First-principles data

At the DFT-r2SCAN level, the (10-11) surface of Sc3MgCu8 (P3m1) shows an E_surf of 1.6 J/m². At the RPBE level, Ti2ReNi2Ga(11-20) (P-3m1) (remark: on (11−20), with the saddle 0.73 eV below the gas) shows a RPBE energy barrier for dissociative chemisorption of CO(g) of 0.00 eV. At the DFT-r2SCAN level, TaMn7Si8 (R3) shows an enthalpy of formation of -0.3 eV atom⁻¹. At the DD-RSH-CAM with spin-orbit coupling level, Sr2Ag2SeSF2 (R3m) shows a calculated bandgap of 2.9 eV. According to DFT-r2SCAN, Ti2Cd3Al (Cmcm) has a density of 6.72 g cm⁻³, a decomposition energy (negative if stable) of 124 meV per atom, a cohesive energy of 2.74 eV atom⁻¹ and an electronic DOS g(EF) of 0.67 per eV per atom. At the r2SCAN+U level, GdNiO3 (Pnma) shows an enthalpy of formation of -2.5 eV atom⁻¹. At the DFT-r2SCAN level, Na3Al5Se8 (P422) shows a calculated bandgap of 2.4 eV. According to DFT-r2SCAN, MgZn2As2 (P42/nmc) has a magnetic moment per atom of 0.0 μB/atom. At the QSGW with the vertex level, ordered In0.5Ga0.5S (R3m) shows an Eg (QSGW with vertex corrections) of 2.31 eV and a lowest direct QP bandgap (QSGW incl. vertex correction) of 2.31 eV. At the DFT-r2SCAN level, CoGa2Al(110) (Cmcm) shows an E_surf of 1.2 J/m². At the DFT-r2SCAN level, TiCuAg2 (P4/nmm) shows a bulk modulus of 116 GPa. At the DFT-r2SCAN level, 211 MAX phase Nb2AlC shows a bulk modulus of 186 GPa. In the lab, it shows a bulk modulus of 208 GPa (anvil cell compression).